Simulation summary

Compound; Space group; Case; Theory; Remark; Calculated energy gap [eV]
intermetallic HfNb₂Ga₂; P4/mbm; -; HSE06; -; 0.00
intermetallic MnIr₂Ni₆; P1̄; (0 0 1) face, 10.8 Å film; LDA; not the ground state; 0.00
La3IrPd2Sn3; P-62m; (10-10) surface, 19.6 Å film; r2SCAN+SOC; -; 0.00
Zn₂GePbAs₄; Fmm2; -; HSE06; -; 0.00
strontium calcium magnesium chloride (Sr₂CaMgCl₈); Immm; -; TPSSh; -; 5.92
orthorhombic CsPbCl₃; Pnma; -; TM; -; 3.34
scandium iron germanide (ScFe₆Ge₄); R3̄m; (0001) face, 6.5 Å film; r2SCAN+rVV10; not the ground state; 0.00
Ga₅As₄Sb; I4̄m2; (1 0 0) face, 6.1 Å film; PBEsol; -; 0.00
intermetallic Co₂PtCu₂; Immm; (1 1 0) face, 4.2 Å film; HSE06; -; 0.00
Mg₂ZnCd₃Se₄Te₂; Cm; -; HSE06@PBE; -; 1.56
MgScCu2; -; (10-10) film, about 11 Å thick (on the ordered crystal's own axes), with Pd for the outermost Cu; HISS+SOC; -; 0.00
Zr₄AsSe₂S₃; C2/m; -; r²SCAN; -; 0.00
cadmium mercury zinc telluride (CdHg₂Zn₂Te₅); C2; -; PBEsol; -; 0.23
intermetallic Ti₃Fe₄Ga; P4/mmm; (1 1 0) face, 8.2 Å film; r²SCAN; doubtful; 0.00
intermetallic Sr₂Cu; I4/mcm; (1 0 1) face, 7.7 Å film; r²SCAN; -; 0.00
cesium protactinium fluoride (Cs₂PaF₇); C2/c; (0 0 1) face, 7.0 Å film; HISS; -; 7.64